{"compound": "the gas-phase dissociative ionization e⁻ + SiFCl2I → SiFCl2⁺ + I + 2 e⁻", "method": "ωB97M-V//ωB97X-D3(BJ)", "remark": "not checked against measurements", "minimum energy thermochemically required for the reaction at 0 K [eV]": 11.23}
{"compound": "H interstitial in amorphous In-Zn-O (In:Zn = 2:1)", "system": "+1 charge, hydroxyl H on an O linked to Zn at 2.09 Å and In at 2.23, 2.31 Å, next O at 2.05 Å from H", "method": "r²SCAN", "remark": "a learned potential made the glass; this method's wavenumbers just missed their lab check", "ω(O-H), harmonic stretch [1/cm]": 3440, "oxygen–hydrogen bond length [Å]": 0.982, "Bader charge of the hydrogen atom [e]": 0.60}
{"compound": "missing oxygen atom in amorphous Ga-Zn oxide with an Ga-to-Zn atomic ratio of 1:2", "system": "S3 (156-atom structural model)", "method": "HSE06 (relaxed in HSE06)", "remark": "a learned potential made the glass; not checked against measurements; corrected for the glass's own relaxation", "Em (long-range, from the deepest site), q = +2 [eV]": 1.33}
{"compound": "SiI3* dissociation to SiI2* + I* on Ni-terminated δ-Ni2Si(100) (cell axes ordered b < a < c)", "method": "harmonic transition-state theory on rev-vdW-DF2", "remark": "this method missed its lab check on barriers; a bond is so stretched that an adsorbate may be little more than its pieces; no saddle was found on the path", "log₁₀(k_−1/s⁻¹), reverse step, per site with θ = 1 for each reacting adsorbate, T = 300 °C": 5.0}
{"compound": "polar orthorhombic ZrO2 (space group Pca2_1) with compensating V_O on 1.56% of O sites and La on 6.25% of cation sites, the dopants filling adjacent cation planes normal to the b axis in turn", "system": "σ = 0, Zr30La2O63 cell, lowest unconstrained +P → −P path found for 32 f.u.", "method": "HSE06 on r²SCAN+rVV10 geometries", "remark": "not checked against measurements", "activation barrier for ferroelectric switching [meV per formula unit]": 28.3}
{"compound": "a free-standing (100) film of 6 cation layers cut from brookite (Pbca) TiO2", "system": "indexed on a 9.2 × 5.4 × 5.1 Å cell, with 1 NH3 taken up on each face per 28 Å² cell", "method": "one-shot HSE06 on r²SCAN+rVV10 orbitals and geometries", "remark": "not checked against measurements; sensitive to the arrangement of H", "ΔIP vs. bare film (bulk VBM reference, mean of both surfaces) [eV]": -1.89}
{"compound": "free-standing (011) slab of polar orthorhombic (Pca21) Hf0.5Zr0.5O2 with 10 cation layers", "system": "polar c axis, layer-by-layer Hf/Zr ordering, no adsorbates", "method": "one-shot HSE06 on r²SCAN+rVV10 orbitals and geometries", "remark": "not checked against measurements; it may have no barrier to the lower form; only metastable; the k-mesh can miss a band edge", "electron affinity (EA) based on the bulk conduction band edge, on the face with positive polarisation charge [eV]": 0.24, "electron affinity from the bulk CBM at the negative polar surface [eV]": 2.70}
{"compound": "gas-phase dissociative ionization e⁻ + AuMe(CO) → AuMe⁺ + CO + 2 e⁻", "method": "r²SCAN-D4//ωB97X-D3(BJ)", "remark": "not checked against measurements", "minimum energy thermochemically required for the reaction at 0 K [eV]": 11.16}